Calculated properties

When a defect pair of Ti incorporated on the Hf sublattice and Sc incorporated on the Hf sublattice in ferroelectric orthorhombic hafnium(IV) oxide (charge 0, spin 1/2, about C1 symmetry, nucleus: O with 3 Hf at 2.13 to 2.21 Å and 1 Ti at 2.28 Å, 2.61 Å from the atom with the most spin) is calculated with HSE (remark: a lower, rearranged state exists; the electron may be partly the host's own), the principal ¹⁷O hyperfine value (smallest in size) is -2.73 MHz, the principal ¹⁷O hyperfine value (middle in size) is -2.95 MHz, the principal ¹⁷O hyperfine value (largest in size) is -23.1 MHz and the core-polarization part of the isotropic ¹⁷O hyperfine coupling is 5.44 MHz.

When Cr on Al's site in alpha-Al2O3 in R-3c (charge +2, spin 1/2, about C1 symmetry, nucleus: O with 1 Cr at 1.78 Å and 3 Al at 1.92 to 2.16 Å, 1.78 Å from the atom with the most spin) is calculated with HSE, the principal ¹⁷O hyperfine value (smallest in size) is 4.92 MHz, the principal ¹⁷O hyperfine value (middle in size) is -21.7 MHz, the principal ¹⁷O hyperfine value (largest in size) is 29.1 MHz and the core-polarization part of the isotropic ¹⁷O hyperfine coupling is -3.81 MHz.

We ran HSE on N on O's site next to Sr on La's site in hexagonal La2O3 in P-3m1 (charge +3, spin 1/2, on the O site with 4 La at a mean 2.39 Å, about C1 symmetry, nucleus: O with 6 La at 2.60 to 2.80 Å, 3.23 Å from the atom with the most spin) and found that its principal ¹⁷O hyperfine value (smallest in size) is -0.02 MHz, its principal ¹⁷O hyperfine value (middle in size) is -0.07 MHz, its principal ¹⁷O hyperfine value (largest in size) is -4.72 MHz and its core-polarization part of the isotropic ¹⁷O hyperfine coupling is 1.18 MHz.

When Fe on Ga's site next to In on Ga's site in β-Ga2O3 in C2/m (charge 0, spin 5/2, on the Ga site with 6 O at a mean 2.00 Å and the Ga site with 6 O at a mean 2.00 Å, about C1 symmetry, nucleus: O with 2 Ga at 1.84 Å and 1 Fe at 1.97 Å, 1.97 Å from the atom with the most spin) is calculated with HSE, the principal ¹⁷O hyperfine value (smallest in size) is -12.7 MHz, the principal ¹⁷O hyperfine value (middle in size) is -15.1 MHz, the principal ¹⁷O hyperfine value (largest in size) is -19.7 MHz and the core-polarization part of the isotropic ¹⁷O hyperfine coupling is 2.53 MHz.

We ran HSE on Mn incorporated on the Zr sublattice in m-zirconium(IV) oxide (charge -2, spin 5/2, about C1 symmetry, nucleus: O with 2 Zr at 1.97 to 2.08 Å and 1 Mn at 2.09 Å, 2.09 Å from the atom with the most spin) and found that its principal ¹⁷O hyperfine value (smallest in size) is -6.54 MHz, its principal ¹⁷O hyperfine value (middle in size) is -6.65 MHz, its principal ¹⁷O hyperfine value (largest in size) is -10.2 MHz and its core-polarization part of the isotropic ¹⁷O hyperfine coupling is 0.65 MHz.